Computed values

With r²SCAN, of the electrons alone, at long wavelengths, we obtain for delta-AlK3F6 an optical birefringence of 0.000 and a refractive index n of 1.386. When AlK3F6 (I41/a) is measured, the refractive index is 1.377 (at 589 nm).
Calculations on α-LaB3O6 with r²SCAN, of the electrons alone, at long wavelengths yield an optical birefringence of 0.101 and a refractive index n of 1.781. In experiments on it, the refractive index is 1.798 (monoclinic, single crystal, at 589 nm, greatest principal value).
Calculations on HgBiKSe3 in Cmcm with r²SCAN, of the electrons alone yield an optical birefringence of 0.928 and a refractive index n of 2.972.
With r²SCAN, of the electrons alone, at long wavelengths, we obtain for LiAs4O6Br in C2/m an optical birefringence of 0.351 and a refractive index n of 1.947.
With r²SCAN, of the electrons alone, at long wavelengths, we obtain for LiBiCl4 in I41/a an optical birefringence of 0.130 and a refractive index n of 2.066.
Calculations on Be3Li2K2F10 in Fdd2 with r²SCAN, of the electrons alone, at long wavelengths yield an optical birefringence of 0.005 and a refractive index n of 1.339.
With r²SCAN, of the electrons alone, at long wavelengths, we obtain for Sr3Ru(CN)4 in P-1 an optical birefringence of 0.482 and a refractive index n of 2.336.
With r²SCAN, of the electrons alone, at long wavelengths, we obtain for LuZrO3Cl in P4/nmm an optical birefringence of 0.113 and a refractive index n of 2.100.
With r²SCAN, of the electrons alone, at long wavelengths, we obtain for Ag2KAs in I4/mmm an optical birefringence of 0.796.
With r²SCAN, of the electrons alone, at long wavelengths, we obtain for AlBe2F7 in P63/m an optical birefringence of 0.006 and a refractive index n of 1.319.
With r²SCAN, of the electrons alone, at long wavelengths, we obtain for K2NaB3F12 in P213 an optical birefringence of 0.000 and a refractive index n of 1.288.
Calculations on ZrRbCl5 in C2/m with r²SCAN, of the electrons alone, at long wavelengths yield an optical birefringence of 0.010 and a refractive index n of 1.796.
With r²SCAN, of the electrons alone, at long wavelengths, we obtain for TaTe2O6Cl in P-1 an optical birefringence of 0.254 and a refractive index n of 2.141.
With r²SCAN, of the electrons alone, at long wavelengths, we obtain for cubic perovskite BaLiF3 an optical birefringence of 0.000 and a refractive index n of 1.587. In experiments on it, the refractive index is 1.64 (at 193 nm).
With r²SCAN, of the electrons alone, at long wavelengths, we obtain for In7LuP8S32 in I-4 an optical birefringence of 0.034 and a refractive index n of 2.298.
Calculations on BaBF5 in P3 with r²SCAN, of the electrons alone, at long wavelengths yield an optical birefringence of 0.031 and a refractive index n of 1.469.
With r²SCAN, of the electrons alone, at long wavelengths, we obtain for AuSiP in R3m an optical birefringence of 0.127 and a refractive index n of 3.537.
Calculations on LiBI4 in I-4 with r²SCAN, of the electrons alone, at long wavelengths yield an optical birefringence of 0.040 and a refractive index n of 1.929.
Calculations on SbTeI in Pnma with r²SCAN, of the electrons alone, at long wavelengths yield an optical birefringence of 0.813 and a refractive index n of 3.347.
Calculations on Be(SeCN)2 in Fdd2 with r²SCAN, of the electrons alone, at long wavelengths yield an optical birefringence of 0.363 and a refractive index n of 1.734.
Calculations on TlLi3Cl6 in C2/m with r²SCAN, of the electrons alone, at long wavelengths yield an optical birefringence of 0.090 and a refractive index n of 1.818.
With r²SCAN, of the electrons alone, we obtain for brannerite-type V2ZnO6 in C2/m an optical birefringence of 0.313 and a refractive index n of 2.372.
Calculations on CPN3 in R-3c with HSE06, of the electrons alone, at long wavelengths yield an optical birefringence of 0.342 and a refractive index n of 2.536.
With r²SCAN, of the electrons alone, at long wavelengths, we obtain for ZnLi2Cl4 in Pmn21 an optical birefringence of 0.014 and a refractive index n of 1.617.
Calculations on glaserite-type Na2BaMgP2O8 in P-3m1 with HSE06, of the electrons alone, at long wavelengths yield an optical birefringence of 0.004 and a refractive index n of 1.616.
With r²SCAN, of the electrons alone, at long wavelengths, we obtain for AuTlSe in Cmcm an optical birefringence of 0.367 and a refractive index n of 3.160.
Calculations on MgYLiAs2 in P3m1 with HSE06, of the electrons alone, at long wavelengths yield an optical birefringence of 0.079 and a refractive index n of 3.050.
With r²SCAN, of the electrons alone, at long wavelengths, we obtain for Te7O12F4 in P1 an optical birefringence of 0.070 and a refractive index n of 2.066.
Calculations on AuOCl in P21/c with r²SCAN, of the electrons alone yield an optical birefringence of 0.451 and a refractive index n of 2.498.
Calculations on baddeleyite-type ScOF with HSE06, of the electrons alone, at long wavelengths yield an optical birefringence of 0.153 and a refractive index n of 1.804.
With r²SCAN, of the electrons alone, at long wavelengths, we obtain for Mo2PbTl2O8 in R-3m an optical birefringence of 0.060 and a refractive index n of 2.110.
Calculations on In2CaTe4 in I422 with r²SCAN, of the electrons alone, at long wavelengths yield an optical birefringence of 0.532 and a refractive index n of 3.019.